hybrid DFT (HSE06) predicts that F on C's site next to vanadium (V, which isn't a vacancy) on Si's site in 4H-SiC (P63mc) (4H polytype, charge +3, spin 1/2, on the quasi-cubic site of C and the quasi-cubic site of Si, about C1 symmetry, nucleus: Si with 4 C at 1.86 to 1.90 Å, 3.23 Å from the atom with the most spin) (remark: the isotropic part lacks core polarization) has an isotropic ²⁹Si hyperfine parameter A_iso of -10.2 MHz and an axial component b of the ²⁹Si hyperfine tensor (A∥ = a + 2b) of -0.71 MHz.
r2SCAN on HSE06 geometries gives interstitial Rh (Rh_i) in Si (charge +1, spin 1, about Td symmetry, nucleus: Si with 4 Si at 2.36 Å, 6.08 Å from the atom with the most spin, mean of 24 alike) (remark: the isotropic part lacks core polarization) an isotropic ²⁹Si hyperfine parameter A_iso of -0.89 MHz and an axial component b of the ²⁹Si hyperfine tensor (A∥ = a + 2b) of -0.55 MHz.
hybrid DFT (HSE06) predicts that the vacancy–Sn complex (V_Si–Sn_Ge) in zinc-blende SiGe (an ordered alloy, charge 0, spin 1, about C3v symmetry, nucleus: Si with 4 Ge at 2.40 Å, 6.09 Å from the atom with the most spin, mean of 6 alike) (remark: the ground state is unsure; probably depends on the cell's size; the isotropic part lacks core polarization) has an isotropic ²⁹Si hyperfine parameter A_iso of -2.64 MHz and an axial component b of the ²⁹Si hyperfine tensor (A∥ = a + 2b) of -0.93 MHz.
hybrid DFT (HSE06) predicts that Tc substituting for Si (Tc_Si) in beta-Si3N4 (charge 0, spin 1/2, about Cs symmetry, nucleus: Si with 4 N at 1.71 to 1.75 Å, 3.01 Å from the atom with the most spin, mean of 2 alike) (remark: the isotropic part lacks core polarization) has an isotropic ²⁹Si hyperfine parameter A_iso of 1.87 MHz and an axial component b of the ²⁹Si hyperfine tensor (A∥ = a + 2b) of -0.67 MHz.